Formula, Theory, Remark, ΔE of dissociation at 0 K [eV]
gas-phase dissociation SiH2Et⁻ → SiHEt + H⁻, ωB97M-V//ωB97X-D3(BJ), not checked against measurements, 3.26